DFT results

crystal	symmetry	system	method	polarization extinction ratio (PER) of the wire grid at 365 nm [dB]	wire-grid transmission for the passed polarisation at 365 nm [%]
Bi5In2O12	C2/m, no. 12	-	Meep, on r2SCAN	4.9	85
ZnCr3(SO4)6	R3, no. 146	gap: HSE06, wavelength: 365, period: 100, width: 30, height: 150	Meep, on r2SCAN with the gap of HSE06	0.3	94